Relaxed structures from a DFT study of interstitial H in amorphous In-Si-Zn oxide (In:Si:Zn = 3:1:2)

They can include metastable forms and reference structures, such as a clean host or a free molecule. Learned potentials proposed many of the starting structures, and made any amorphous part.

A periodic cell (HIn30O85Si10Zn20, charge +1), relaxed in r2SCAN:
146
Lattice="12.1842 0 0 0 12.1842 0 0 0 12.1842" pbc="T T T"
O 9.279 4.041 0.044
O 4.333 10.538 0.038
Si 9.539 2.432 0.146
In 11.261 10.557 0.236
O 1.349 7.479 0.501
O 9.168 10.907 0.574
Si 2.84 10.958 0.596
O 2.977 0.398 0.745
In 7.877 5.65 0.66
In 1.9 3.855 0.832
O 9.119 7.753 0.801
O 0.187 0.076 1.042
O 3.801 2.975 1.005
O 5.897 6.573 1.009
In 11.398 7.371 1.031
Zn 4.832 4.699 1.135
O 0.158 4.902 1.172
O 3.698 8.035 1.262
In 5.861 11.393 1.311
O 3.01 5.548 1.525
O 9.093 1.866 1.601
In 8.18 9.37 1.647
O 6.135 1.57 1.696
Si 2.415 7.062 1.663
O 6.098 9.115 1.788
Si 5.202 7.762 1.872
O 11.573 9.319 1.931
O 2.404 10.4 2.083
Zn 9.188 0.025 2.252
Zn 11.873 1.58 2.296
O 8.506 5.217 2.534
In 3.325 1.355 2.642
O 1.564 2.607 2.598
O 5.962 4.118 2.712
O 7.534 11.252 2.691
In 0.518 10.887 2.888
Si 6.027 2.516 3.035
Zn 9.065 3.405 2.976
Zn 11.802 4.777 3.023
O 11.071 6.616 2.998
O 1.81 7.365 3.144
O 4.724 11.703 3.051
O 10.971 3.024 3.174
O 10.925 12.007 3.228
O 4.894 7.242 3.408
O 8.755 8.672 3.577
H 9.621 9.068 3.759
Zn 3.399 10.576 3.818
O 4.754 2.149 3.927
O 7.44 2.348 3.911
O 2.093 0.134 4.085
Zn 2.051 3.836 4.091
In 9.141 6.403 4.102
In 5.654 5.431 4.268
In 12.069 7.864 4.325
Zn 6.281 11.485 4.254
O 3.456 5.098 4.697
O 0.133 9.97 4.832
O 9.28 4.409 4.917
O 0.398 4.539 4.875
In 3.188 7.251 4.862
O 7.2 6.79 5.007
O 9.503 1.27 5.113
Zn 11.329 2.912 5.097
O 3.114 9.384 5.223
Si 7.969 1.625 5.311
In 10.77 11.729 5.32
Si 1.741 0.983 5.476
O 0.113 1.257 5.486
O 2.513 2.423 5.488
O 10.283 7.53 5.483
In 7.782 8.967 5.486
O 6.019 10.055 5.55
O 6.947 0.45 5.687
O 1.272 7.385 5.855
O 9.154 10.48 5.935
O 5.7 4.603 6.209
Si 8.982 4.044 6.437
O 7.937 2.762 6.531
In 3.821 3.771 6.501
Zn 0.991 5.535 6.461
In 1.264 9.399 6.643
O 1.953 0.114 6.817
O 4.46 7.375 6.788
In 4.548 9.484 6.917
O 10.416 3.412 6.987
In 6.545 6.389 7.059
O 8.46 5.263 7.332
Zn 10.106 7.902 7.327
O 7.764 8.145 7.408
O 11.073 11.816 7.452
Zn 6.474 11.929 7.467
O 2.573 5.096 7.605
Zn 9.159 11.355 7.638
Zn 0.234 0.98 7.801
O 11.834 5.446 7.858
O 11.811 8.913 7.914
O 5.688 1.456 7.986
O 2.79 9.816 7.978
Si 11.352 3.949 8.256
O 3.425 2.579 8.368
O 0.356 2.848 8.38
Zn 7.532 2.149 8.492
O 5.777 10.424 8.492
Zn 2.505 11.577 8.619
O 8.053 0.326 8.698
In 3.608 6.706 8.792
Zn 7.424 9.35 8.851
O 5.803 6.282 9.002
Si 4.512 1.585 9.051
O 9.902 7.104 9.066
In 11.434 10.507 9.244
O 9.226 10.17 9.28
In 2.072 3.88 9.422
In 8.738 5.286 9.442
O 1.762 7.581 9.45
O 0.838 12.093 9.43
O 7.356 3.705 9.476
O 3.926 0.185 9.648
O 10.381 3.992 9.556
In 12.024 6.891 9.58
In 5.614 4.533 10.191
O 3.645 5.044 10.256
O 4.324 8.201 10.286
O 0.706 5.051 10.39
Zn 5.21 10.866 10.402
O 5.013 2.31 10.467
Zn 6.102 7.592 10.67
In 8.591 11.708 10.729
O 7.314 9.123 10.796
O 10.789 11.901 10.796
O 7.773 6.403 10.903
In 9.278 8.145 10.851
O 11.285 9.077 10.93
In 0.337 0.923 11.218
O 1.749 2.517 11.205
In 2.481 8.493 11.151
O 8.601 1.652 11.25
O 10.83 6.511 11.418
O 6.534 12.033 11.54
In 11.313 4.478 11.558
Zn 3.509 1.77 11.671
O 1.776 10.39 11.69
In 6.637 2.048 11.896
O 11.155 2.347 12.066
O 6.353 4.131 12.13

A periodic cell (HIn30O85Si10Zn20, charge +1), relaxed in HSE06:
146
Lattice="12.1842 0 0 0 12.1842 0 0 0 12.1842" pbc="T T T"
Si 9.543 2.434 0.14
O 9.285 4.04 0.059
O 4.354 10.552 0.053
In 11.214 10.576 0.213
O 1.356 7.47 0.521
Si 2.853 10.948 0.6
O 9.139 10.905 0.565
In 7.869 5.632 0.666
O 2.973 0.387 0.753
O 9.128 7.759 0.806
In 1.905 3.825 0.856
O 0.163 0.068 1.022
O 3.8 2.961 1.013
O 5.903 6.553 1.033
In 11.398 7.394 1.039
Zn 4.832 4.687 1.15
O 0.172 4.86 1.162
O 3.707 8.018 1.283
In 5.875 11.385 1.314
O 3.005 5.533 1.529
O 9.133 1.859 1.597
O 6.159 1.577 1.689
Si 2.423 7.047 1.676
In 8.183 9.359 1.651
O 6.112 9.092 1.783
Si 5.212 7.745 1.886
O 11.555 9.339 1.881
O 2.392 10.405 2.085
Zn 9.184 0.018 2.242
Zn 11.881 1.563 2.332
O 8.525 5.223 2.531
In 3.33 1.335 2.644
O 1.581 2.59 2.613
O 5.962 4.119 2.733
O 7.532 11.238 2.684
In 0.497 10.851 2.86
Si 6.032 2.514 3.028
Zn 9.077 3.403 2.977
Zn 11.801 4.783 3.01
O 11.082 6.63 2.991
O 4.731 11.689 3.04
O 10.981 3.028 3.186
O 1.819 7.351 3.154
O 10.94 11.994 3.231
O 4.904 7.233 3.421
O 8.746 8.669 3.587
H 9.608 9.054 3.779
Zn 3.383 10.586 3.821
O 4.76 2.131 3.904
O 7.444 2.347 3.904
O 2.124 0.14 4.107
Zn 2.07 3.835 4.102
In 9.133 6.404 4.104
In 5.653 5.427 4.285
In 12.072 7.834 4.349
Zn 6.279 11.482 4.256
O 3.466 5.114 4.714
O 0.15 9.94 4.803
O 9.29 4.422 4.922
O 0.419 4.558 4.862
In 3.196 7.255 4.861
O 7.198 6.779 5.014
O 9.492 1.256 5.109
Zn 11.358 2.944 5.106
O 3.131 9.371 5.221
Si 7.966 1.627 5.303
In 10.772 11.738 5.313
Si 1.753 1.002 5.479
O 0.129 1.272 5.459
O 2.533 2.437 5.5
O 10.286 7.516 5.478
In 7.782 8.976 5.494
O 6.025 10.058 5.57
O 6.938 0.464 5.683
O 1.285 7.383 5.856
O 9.155 10.49 5.92
O 5.686 4.616 6.224
Si 8.987 4.051 6.435
O 7.944 2.77 6.515
In 3.817 3.792 6.521
Zn 0.997 5.535 6.469
In 1.266 9.387 6.629
O 1.947 0.161 6.836
O 4.459 7.38 6.814
In 4.547 9.477 6.919
O 10.417 3.424 6.992
In 6.542 6.395 7.063
O 8.451 5.258 7.333
Zn 10.119 7.909 7.329
O 7.764 8.144 7.396
O 11.077 11.835 7.428
Zn 6.453 11.944 7.47
O 2.573 5.099 7.619
Zn 9.165 11.4 7.619
Zn 0.241 0.988 7.801
O 11.826 5.451 7.849
O 11.809 8.952 7.888
O 2.783 9.835 7.943
O 5.662 1.467 7.981
Si 11.348 3.962 8.267
O 3.421 2.596 8.381
O 0.344 2.857 8.387
Zn 7.504 2.169 8.462
O 5.768 10.424 8.494
Zn 2.483 11.578 8.623
O 8.031 0.347 8.682
In 3.605 6.696 8.807
Zn 7.436 9.366 8.837
O 5.813 6.273 9.006
Si 4.5 1.596 9.055
O 9.912 7.101 9.076
In 11.409 10.516 9.231
O 9.213 10.219 9.251
In 2.066 3.877 9.432
In 8.725 5.285 9.432
O 0.814 12.085 9.443
O 7.343 3.712 9.472
O 1.746 7.569 9.461
O 3.912 0.197 9.64
O 10.367 4.013 9.555
In 12.022 6.867 9.582
In 5.613 4.529 10.192
O 3.649 5.026 10.238
O 4.298 8.139 10.309
O 0.673 5.028 10.356
Zn 5.21 10.922 10.401
O 5.012 2.299 10.474
Zn 6.107 7.589 10.653
In 8.588 11.73 10.707
O 7.349 9.079 10.768
O 10.766 11.916 10.784
O 7.794 6.376 10.917
In 9.284 8.117 10.864
O 11.247 9.107 10.913
In 0.319 0.927 11.216
O 1.74 2.514 11.216
In 2.47 8.467 11.159
O 8.584 1.662 11.261
O 10.866 6.526 11.435
O 6.543 12.034 11.541
In 11.309 4.486 11.565
Zn 3.496 1.765 11.676
O 1.82 10.367 11.682
In 6.632 2.05 11.894
O 11.146 2.357 12.019
O 6.345 4.124 12.125

A periodic cell (HIn30O85Si10Zn20, net moment 1 μB), relaxed in r2SCAN:
146
Lattice="12.1842 0 0 0 12.1842 0 0 0 12.1842" pbc="T T T"
O 11.241 2.361 0.029
O 9.354 4.079 0.086
O 9.211 10.123 0.053
In 11.392 10.44 0.102
O 4.452 10.512 0.071
Si 9.615 2.464 0.232
O 1.388 7.574 0.486
In 1.871 4.033 0.582
Si 2.967 10.945 0.606
In 7.884 5.623 0.7
O 3.11 0.378 0.787
O 5.865 6.635 0.821
O 3.731 3.041 0.914
O 9.13 7.527 0.857
O 0.214 0.019 1.024
Zn 4.805 4.704 1.077
In 11.461 7.242 1.082
O 0.071 5.064 1.226
O 3.764 8.129 1.315
In 5.999 11.309 1.328
H 9.623 11.653 1.253
O 3.026 5.625 1.45
Si 2.474 7.155 1.626
O 6.1 1.579 1.74
O 9.056 1.97 1.685
Si 5.271 7.788 1.841
O 6.261 9.079 1.782
O 11.572 9.291 1.826
In 8.424 9.268 1.859
O 2.444 10.389 2.07
Zn 11.967 1.63 2.234
O 1.541 2.744 2.494
In 3.262 1.451 2.565
O 8.39 5.19 2.611
O 5.871 4.13 2.681
O 7.701 11.225 2.719
Zn 9.245 0.286 2.763
In 0.534 10.829 2.822
Si 5.947 2.54 3.041
O 4.817 11.656 3.038
Zn 9.092 3.454 3.054
Zn 11.821 4.781 3.063
O 11.063 6.607 3.068
O 1.834 7.399 3.108
O 11.012 3.003 3.251
O 11.124 12.068 3.334
O 4.984 7.197 3.353
O 8.825 8.514 3.68
Zn 3.439 10.606 3.791
O 4.648 2.18 3.906
O 2.085 0.193 4.028
O 7.301 2.411 3.999
Zn 2.114 3.893 4.018
In 9.114 6.434 4.113
In 5.678 5.392 4.285
Zn 6.304 11.438 4.252
In 11.945 7.851 4.442
O 3.491 5.113 4.697
O 9.261 0.949 4.752
In 3.194 7.256 4.779
O 0.134 9.947 4.828
O 9.285 4.37 4.913
O 0.491 4.601 4.906
Zn 11.546 2.993 5.124
O 7.162 6.686 5.066
O 3.125 9.395 5.192
Si 7.87 1.55 5.279
In 7.75 8.933 5.358
In 10.788 11.605 5.354
Si 1.756 0.98 5.454
O 2.475 2.447 5.481
O 5.992 9.982 5.48
O 0.12 1.271 5.596
O 6.843 0.412 5.739
O 10.346 7.254 5.652
O 1.307 7.393 5.843
O 9.233 10.305 6.073
O 5.712 4.518 6.238
Si 9.032 4.005 6.43
O 8.136 2.603 6.537
In 3.823 3.732 6.505
Zn 1.03 5.589 6.532
In 1.307 9.4 6.601
O 2.011 0.045 6.742
O 4.442 7.333 6.782
In 4.535 9.438 6.879
O 10.513 3.483 6.983
In 6.523 6.343 7.072
O 8.448 5.182 7.339
O 7.739 8.13 7.316
Zn 9.889 8.092 7.283
O 10.979 11.906 7.454
O 2.588 5.036 7.635
Zn 6.411 11.901 7.556
Zn 9.094 11.288 7.683
Zn 0.243 1.021 7.757
O 11.76 8.943 7.817
O 5.75 1.475 7.997
O 11.948 5.488 8.033
O 2.771 9.787 7.997
Si 11.399 3.993 8.291
O 3.497 2.565 8.373
O 0.385 2.882 8.416
O 5.738 10.327 8.424
Zn 7.582 2.114 8.526
Zn 2.543 11.599 8.597
O 8.049 0.272 8.751
In 3.615 6.654 8.798
Zn 7.394 9.258 8.792
O 5.793 6.27 9.037
Si 4.563 1.544 9.068
O 9.729 7.253 9.083
In 11.463 10.584 9.149
O 1.715 7.381 9.342
O 0.826 12.116 9.336
In 8.753 5.339 9.43
In 11.857 7.251 9.414
O 9.221 10.076 9.355
O 7.443 3.695 9.473
In 2.122 3.812 9.456
O 3.959 0.155 9.608
O 10.43 4.052 9.59
In 5.668 4.44 10.178
O 3.719 5.001 10.259
O 4.172 8.266 10.324
Zn 5.145 10.105 10.415
O 5.116 2.251 10.478
O 6.971 9.039 10.666
O 11.942 9.15 10.672
In 8.625 11.694 10.76
O 10.812 11.872 10.808
O 1.037 4.795 10.906
O 7.764 6.375 10.925
Zn 5.923 7.395 10.866
In 2.124 8.592 10.942
In 9.051 8.195 10.973
O 1.856 2.296 11.086
In 0.375 0.881 11.223
O 8.735 1.677 11.299
O 10.94 6.656 11.298
In 11.302 4.586 11.553
O 1.901 10.53 11.648
Zn 3.592 1.711 11.659
O 6.759 12.064 11.713
In 6.735 2.007 11.972
O 6.399 4.097 12.142

A periodic cell (HIn30O85Si10Zn20, net moment 1 μB), relaxed in HSE06:
146
Lattice="12.1842 0 0 0 12.1842 0 0 0 12.1842" pbc="T T T"
O 9.329 4.021 0.118
O 4.405 10.482 0.073
Si 9.59 2.413 0.233
In 11.342 10.509 0.151
O 9.121 10.687 0.44
O 1.386 7.469 0.528
In 1.863 3.96 0.584
Si 2.91 10.894 0.615
In 7.854 5.566 0.68
O 3.042 0.325 0.763
O 5.914 6.642 0.822
O 9.2 7.764 0.781
O 3.729 2.962 0.863
H 8.884 11.496 0.91
O 0.201 0.016 1.005
Zn 4.789 4.633 1.073
In 11.445 7.277 1.067
O 0.097 4.984 1.238
O 3.735 8.029 1.24
In 5.952 11.34 1.309
O 3.03 5.533 1.497
O 6.148 1.594 1.693
O 9.125 1.855 1.683
Si 2.463 7.049 1.674
Si 5.257 7.765 1.817
O 6.189 9.101 1.772
O 11.603 9.307 1.814
In 8.315 9.259 1.905
O 2.438 10.367 2.103
Zn 11.97 1.61 2.268
In 3.277 1.415 2.539
O 1.567 2.692 2.502
O 8.484 5.224 2.549
O 5.914 4.146 2.667
O 7.692 11.27 2.695
In 0.525 10.803 2.832
Zn 9.198 0.344 2.958
Si 5.978 2.548 2.997
Zn 9.123 3.461 3.013
O 11.072 6.633 3.041
O 4.81 11.673 3.022
Zn 11.82 4.796 3.07
O 1.858 7.349 3.142
O 11.015 3.006 3.247
O 4.959 7.191 3.322
O 11.092 12.036 3.304
O 8.76 8.497 3.689
O 4.674 2.188 3.837
Zn 3.423 10.639 3.825
O 7.348 2.419 3.939
Zn 2.13 3.88 4.015
O 2.157 0.187 4.084
In 9.107 6.449 4.106
Zn 6.301 11.462 4.245
In 5.658 5.391 4.286
In 11.974 7.854 4.419
O 3.501 5.132 4.704
O 9.319 1.053 4.846
In 3.209 7.264 4.809
O 0.171 9.942 4.845
O 9.306 4.409 4.898
O 0.502 4.591 4.896
Zn 11.552 2.984 5.12
O 7.152 6.663 5.051
O 3.166 9.376 5.201
Si 7.883 1.614 5.272
In 10.877 11.629 5.35
In 7.814 8.991 5.406
Si 1.799 1.013 5.478
O 0.158 1.267 5.545
O 2.515 2.477 5.476
O 10.366 7.282 5.609
O 6.056 10.055 5.557
O 6.843 0.487 5.697
O 1.307 7.388 5.844
O 9.217 10.458 5.955
O 5.7 4.535 6.242
Si 9.057 4.048 6.413
O 8.099 2.692 6.508
In 3.811 3.787 6.52
Zn 1.011 5.581 6.525
In 1.301 9.352 6.643
O 2.033 0.168 6.829
O 4.473 7.349 6.809
In 4.564 9.447 6.885
O 10.521 3.503 6.977
In 6.555 6.347 7.056
O 8.48 5.207 7.341
Zn 9.963 7.921 7.319
O 7.816 8.119 7.308
O 11.05 11.878 7.447
Zn 6.398 11.898 7.495
O 2.586 5.092 7.642
Zn 9.125 11.4 7.589
Zn 0.314 0.974 7.797
O 11.815 8.883 7.932
O 5.653 1.439 7.95
O 2.803 9.79 7.96
O 11.988 5.455 8.079
Si 11.409 3.964 8.305
Zn 7.46 2.182 8.404
O 3.48 2.643 8.375
O 0.39 2.853 8.418
O 5.77 10.339 8.458
O 8.026 0.368 8.639
Zn 2.525 11.54 8.657
In 3.654 6.684 8.781
Zn 7.44 9.278 8.766
Si 4.507 1.581 9.048
O 5.857 6.267 9.023
O 9.817 7.137 9.081
O 9.172 10.203 9.248
In 11.381 10.547 9.178
In 8.771 5.272 9.436
O 0.796 12.006 9.407
O 7.409 3.692 9.466
In 2.11 3.861 9.457
In 11.95 7.191 9.525
O 1.792 7.46 9.519
O 10.439 4 9.599
O 3.859 0.25 9.666
In 5.644 4.46 10.153
O 3.718 5.059 10.231
O 4.367 8.258 10.321
O 5.098 2.288 10.437
Zn 5.297 10.138 10.464
In 8.564 11.785 10.594
O 7.174 9.04 10.689
Zn 6.099 7.395 10.823
O 11.266 9.092 10.796
O 10.745 11.894 10.806
O 1.031 4.786 10.917
O 7.863 6.341 10.948
In 9.221 8.133 10.889
O 1.804 2.298 11.078
In 0.323 0.889 11.2
In 2.493 8.423 11.182
O 8.664 1.665 11.313
O 10.964 6.545 11.34
Zn 3.525 1.62 11.587
In 11.307 4.512 11.592
O 6.685 12.031 11.634
O 1.849 10.33 11.704
In 6.667 2.007 11.903
O 6.367 4.101 12.112
O 11.203 2.336 12.159

A periodic cell (HIn30O85Si10Zn20, charge -1), relaxed in r2SCAN:
146
Lattice="12.1842 0 0 0 12.1842 0 0 0 12.1842" pbc="T T T"
O 11.228 2.357 0.008
O 9.351 4.09 0.051
O 4.494 10.481 0.087
Si 9.603 2.468 0.217
In 11.147 10.551 0.215
O 1.368 7.571 0.506
In 1.867 4.018 0.596
Si 3.008 10.947 0.594
In 7.884 5.604 0.71
O 3.198 0.373 0.792
O 5.845 6.614 0.821
O 3.735 3.047 0.905
O 9.128 7.472 0.887
O 0.299 0.035 1.03
Zn 4.799 4.706 1.077
In 11.434 7.257 1.072
O 0.069 5.055 1.228
H 9.89 11.721 1.23
O 3.752 8.114 1.323
In 6.01 11.309 1.338
O 3.008 5.617 1.473
Si 2.459 7.148 1.638
O 9.013 2.019 1.668
O 6.089 1.581 1.751
Si 5.26 7.774 1.843
O 6.254 9.053 1.782
In 8.413 9.265 1.828
O 11.544 9.287 1.846
O 2.468 10.392 2.056
Zn 12.004 1.596 2.279
O 1.57 2.737 2.513
Zn 9.32 0.235 2.623
In 3.292 1.437 2.575
O 8.379 5.174 2.626
O 5.869 4.131 2.682
O 7.697 11.206 2.71
In 0.555 10.809 2.799
Si 5.957 2.544 3.051
Zn 9.103 3.438 3.058
Zn 11.826 4.778 3.065
O 11.069 6.599 3.068
O 1.829 7.403 3.123
O 4.825 11.665 3.051
O 11.031 2.998 3.251
O 4.977 7.187 3.357
O 11.247 12.113 3.381
O 8.813 8.507 3.655
Zn 3.444 10.626 3.804
O 4.66 2.195 3.921
O 7.312 2.42 4.003
Zn 2.131 3.891 4.029
O 2.139 0.205 4.063
In 9.118 6.436 4.101
Zn 6.346 11.425 4.235
In 5.685 5.389 4.288
In 11.948 7.854 4.432
O 9.29 0.945 4.725
O 3.499 5.121 4.712
In 3.195 7.26 4.79
O 0.15 9.933 4.835
O 9.308 4.376 4.912
O 0.503 4.603 4.91
Zn 11.563 2.986 5.122
O 7.165 6.683 5.065
O 3.121 9.398 5.192
Si 7.904 1.537 5.259
In 7.758 8.94 5.338
In 10.806 11.619 5.345
Si 1.796 0.994 5.483
O 2.502 2.467 5.504
O 5.993 9.981 5.474
O 0.162 1.293 5.64
O 10.342 7.272 5.647
O 6.872 0.405 5.728
O 1.303 7.393 5.852
O 9.243 10.31 6.047
O 5.723 4.523 6.246
Si 9.044 4.004 6.425
O 8.155 2.597 6.523
In 3.832 3.756 6.524
Zn 1.024 5.592 6.541
In 1.289 9.394 6.615
O 2.058 0.062 6.771
O 4.435 7.339 6.785
In 4.527 9.446 6.87
O 10.525 3.481 6.981
In 6.525 6.351 7.074
O 8.456 5.178 7.335
O 7.737 8.136 7.296
Zn 9.879 8.116 7.281
O 10.996 11.893 7.449
Zn 6.408 11.903 7.537
O 2.585 5.054 7.652
Zn 9.102 11.303 7.658
Zn 0.248 1.018 7.767
O 11.745 8.944 7.85
O 5.73 1.476 7.974
O 11.939 5.496 8.04
O 2.759 9.778 8
Si 11.404 3.995 8.291
O 3.502 2.589 8.385
O 0.395 2.891 8.419
O 5.716 10.338 8.41
Zn 7.567 2.119 8.502
Zn 2.536 11.581 8.628
O 8.035 0.284 8.726
In 3.589 6.672 8.82
Zn 7.383 9.27 8.769
O 5.771 6.265 9.029
Si 4.562 1.551 9.064
O 9.7 7.251 9.082
In 11.438 10.582 9.194
O 9.195 10.096 9.287
O 0.814 12.113 9.346
O 7.428 3.699 9.448
In 8.755 5.322 9.434
In 11.825 7.272 9.431
O 1.678 7.395 9.358
In 2.122 3.813 9.473
O 3.948 0.174 9.615
O 10.431 4.043 9.585
In 5.664 4.439 10.18
O 3.717 5.007 10.278
O 4.119 8.245 10.341
Zn 5.129 10.057 10.419
O 5.129 2.255 10.47
O 6.903 8.997 10.611
In 8.592 11.688 10.738
O 11.902 9.194 10.762
O 10.766 11.899 10.786
O 1.044 4.796 10.919
O 7.738 6.346 10.925
Zn 5.88 7.365 10.867
In 9.005 8.149 10.972
In 2.05 8.62 10.961
O 1.853 2.288 11.094
In 0.381 0.851 11.241
O 8.719 1.686 11.282
O 10.928 6.638 11.29
In 11.309 4.572 11.554
O 1.986 10.579 11.591
Zn 3.598 1.712 11.651
O 6.751 12.073 11.715
In 6.739 2.005 11.989
O 6.398 4.09 12.143
O 9.075 9.969 12.092

A periodic cell (HIn30O85Si10Zn20, charge -1), relaxed in HSE06:
146
Lattice="12.1842 0 0 0 12.1842 0 0 0 12.1842" pbc="T T T"
O 9.358 4.085 0.054
O 4.5 10.491 0.1
Si 9.608 2.466 0.207
In 11.125 10.54 0.19
O 1.376 7.559 0.512
In 1.863 4.017 0.605
Si 3.012 10.941 0.609
In 7.884 5.59 0.71
O 3.19 0.366 0.806
O 5.848 6.603 0.817
O 3.718 3.039 0.893
O 9.121 7.463 0.883
O 0.28 0.021 1.012
Zn 4.803 4.685 1.079
In 11.441 7.25 1.081
O 0.068 5.054 1.231
H 9.892 11.67 1.235
O 3.756 8.103 1.312
In 6.018 11.301 1.343
O 3.011 5.608 1.469
Si 2.469 7.136 1.638
O 6.107 1.598 1.742
O 9.047 2.005 1.66
Si 5.263 7.762 1.834
O 6.256 9.037 1.761
In 8.402 9.251 1.815
O 11.54 9.279 1.809
O 2.455 10.4 2.07
Zn 12.012 1.588 2.303
O 1.575 2.745 2.517
Zn 9.311 0.223 2.617
In 3.284 1.45 2.565
O 8.404 5.167 2.611
O 5.87 4.14 2.698
O 7.697 11.184 2.699
In 0.526 10.776 2.763
Si 5.961 2.549 3.043
O 4.846 11.646 3.048
Zn 9.112 3.428 3.054
Zn 11.818 4.789 3.069
O 11.066 6.616 3.075
O 1.842 7.394 3.115
O 11.037 3.006 3.255
O 4.977 7.184 3.346
O 11.268 12.101 3.383
O 8.769 8.49 3.642
Zn 3.426 10.66 3.816
O 4.658 2.192 3.891
O 7.312 2.42 3.996
Zn 2.136 3.907 4.041
O 2.185 0.238 4.093
In 9.092 6.436 4.092
Zn 6.352 11.412 4.242
In 5.665 5.395 4.298
In 11.918 7.851 4.455
O 9.295 0.956 4.714
O 3.499 5.155 4.724
In 3.188 7.277 4.773
O 0.154 9.915 4.825
O 9.312 4.392 4.918
O 0.506 4.618 4.91
Zn 11.564 3.007 5.127
O 7.15 6.669 5.069
Si 7.91 1.542 5.25
O 3.136 9.39 5.188
In 10.815 11.628 5.335
In 7.786 8.95 5.351
Si 1.817 1.039 5.492
O 2.523 2.51 5.508
O 6.02 9.981 5.506
O 0.184 1.321 5.621
O 10.301 7.294 5.636
O 6.882 0.416 5.723
O 1.293 7.393 5.835
O 9.23 10.364 6.008
O 5.701 4.541 6.252
Si 9.044 4.016 6.425
O 8.163 2.605 6.51
In 3.823 3.792 6.548
Zn 1.022 5.599 6.551
In 1.28 9.366 6.611
O 2.068 0.157 6.809
O 4.431 7.347 6.813
In 4.528 9.44 6.866
O 10.521 3.502 6.992
In 6.515 6.358 7.075
O 8.448 5.178 7.341
O 7.749 8.13 7.292
Zn 9.876 8.06 7.313
O 11.028 11.887 7.424
Zn 6.4 11.902 7.536
Zn 9.13 11.327 7.647
O 2.575 5.066 7.671
Zn 0.275 1.022 7.764
O 11.746 8.936 7.856
O 5.715 1.466 7.976
O 11.932 5.513 8.05
O 2.748 9.807 7.953
Si 11.402 4.013 8.299
O 3.525 2.63 8.4
O 0.389 2.91 8.423
O 5.707 10.329 8.409
Zn 7.551 2.119 8.477
Zn 2.522 11.589 8.633
O 8.03 0.283 8.714
In 3.589 6.666 8.834
Zn 7.389 9.28 8.759
O 5.773 6.245 9.029
Si 4.557 1.563 9.069
O 9.703 7.239 9.118
In 11.433 10.58 9.188
O 9.194 10.114 9.263
O 7.417 3.696 9.435
In 8.744 5.307 9.433
O 1.681 7.402 9.38
O 0.792 12.102 9.361
In 2.12 3.811 9.488
In 11.83 7.291 9.458
O 3.918 0.206 9.62
O 10.432 4.064 9.592
In 5.66 4.42 10.177
O 3.724 5.003 10.268
O 4.117 8.229 10.346
Zn 5.139 10.014 10.435
O 5.136 2.246 10.477
O 6.911 8.963 10.595
In 8.589 11.686 10.724
O 11.897 9.205 10.751
O 10.748 11.892 10.778
O 1.047 4.769 10.94
O 7.752 6.322 10.93
Zn 5.887 7.338 10.859
In 8.992 8.125 10.988
In 2.067 8.601 10.986
O 1.839 2.27 11.082
In 0.358 0.852 11.24
O 8.71 1.69 11.283
O 10.955 6.641 11.309
Zn 3.576 1.692 11.64
In 11.309 4.577 11.562
O 2.008 10.546 11.606
O 6.773 12.067 11.732
In 6.742 1.997 11.985
O 6.398 4.08 12.134
O 9.064 9.948 12.074
O 11.224 2.362 12.159
